| formula | symmetry | method | cohesion energy [eV/atom] | D(EF) [per eV per atom] |
|---|---|---|---|---|
| rhombohedral Y2Hf2N3 | R-3m, #166 | r2SCAN | 6.72 | 0.322 |